Computed values

We ran r2SCAN+rVV10 on AgMnSnTe3 [P21/m, No. 11] and found that its electric field gradient Vzz at Ag is -6.18 ×10²¹ V/m², its EFG asymmetry parameter η at the Ag site is 0.17, its electric field gradient Vzz at Mn is 3.48 ×10²¹ V/m², its EFG asymmetry parameter η at the Mn site is 0.06, its magnitude of CQ(Mn) is 27.8 MHz and its maximum manganese nuclear quadrupole resonance (NQR) frequency is 8.33 MHz.

We ran r2SCAN+rVV10 on SbO2H5Cl6 [C2/c, No. 15] and found that its electric field gradient Vzz at Sb is -4.39 ×10²¹ V/m², its EFG asymmetry parameter η at the Sb site is 0.33, its magnitude of CQ(Sb) is 57.6 MHz, its maximum antimony nuclear quadrupole resonance (NQR) frequency is 16.9 MHz, its electric field gradient Vzz at O is -14.4 ×10²¹ V/m² and its EFG asymmetry parameter η at the O site is 0.55.

When Cu2GeSe3 [P31m] is calculated with r2SCAN, the electric field gradient Vzz at Ge is -5.21 ×10²¹ V/m², the EFG asymmetry parameter η at the Ge site is 0.00, the magnitude of CQ(Ge) is 24.7 MHz and the maximum germanium nuclear quadrupole resonance (NQR) frequency is 4.12 MHz.

When Ba2Ga3Al4Si [P-4m2, No. 115] is calculated with r2SCAN, the electric field gradient Vzz at Ba is 3.11 ×10²¹ V/m², the EFG asymmetry parameter η at the Ba site is 0.47, the magnitude of CQ(Ba) is 17.8 MHz, the maximum barium nuclear quadrupole resonance (NQR) frequency is 9.20 MHz, the electric field gradient Vzz at Si is -3.98 ×10²¹ V/m² and the EFG asymmetry parameter η at the Si site is 0.00.

We ran r2SCAN on CuCd2GaS4 [Cm] and found that its electric field gradient Vzz at Cu is 3.33 ×10²¹ V/m², its EFG asymmetry parameter η at the Cu site is 0.64, its magnitude of CQ(Cu) is 17.7 MHz, its maximum copper nuclear quadrupole resonance (NQR) frequency is 9.45 MHz, its electric field gradient Vzz at Ga is -4.74 ×10²¹ V/m² and its EFG asymmetry parameter η at the Ga site is 0.39.

When TiTa2Mn3 [P4/mmm, No. 123] is calculated with r2SCAN, the electric field gradient Vzz at Ti is -0.56 ×10²¹ V/m², the EFG asymmetry parameter η at the Ti site is 0.00, the magnitude of CQ(Ti) is 3.37 MHz, the maximum titanium nuclear quadrupole resonance (NQR) frequency is 0.722 MHz, the electric field gradient Vzz at Ta is 2.08 ×10²¹ V/m² and the EFG asymmetry parameter η at the Ta site is 0.00.

When NiAu2Ga2 [P21/m] is calculated with r2SCAN, the electric field gradient Vzz at Ni is 2.14 ×10²¹ V/m², the EFG asymmetry parameter η at the Ni site is 0.00, the magnitude of CQ(Ni) is 8.39 MHz and the maximum nickel nuclear quadrupole resonance (NQR) frequency is 4.19 MHz.

We ran r2SCAN+rVV10 on Y4IrTe2Se [P2/m, No. 10] and found that its electric field gradient Vzz at Se is -2.99 ×10²¹ V/m² and its EFG asymmetry parameter η at the Se site is 0.01.